Calculated properties

- CoPd2 in Pnma: r2SCAN nearest neighbours (Co–Pd) 2.60 Å
- Cr13Mn3 in Amm2: r2SCAN nearest neighbours (Cr–Cr) 2.57 Å, nearest neighbours (Cr–Mn) 2.58 Å